Calculated properties

Mo6C5 (#12) was studied in LDA, where its density of states within about 0.4 eV of the Fermi level equals 0.455 states/eV per atom. L10 iron palladium (#123) (NSP calculation) was studied in GGA-PBE, where its density of states within about 0.4 eV of the Fermi level equals 2.161 states/eV per atom. Within GGA-PBE, AgRu (#187) is found to have a density of states within about 0.4 eV of the Fermi level of 1.326 states/eV per atom. Ti2CN (#164) was studied in GGA-PBE, where its density of states within about 0.4 eV of the Fermi level equals 0.293 states/eV per atom.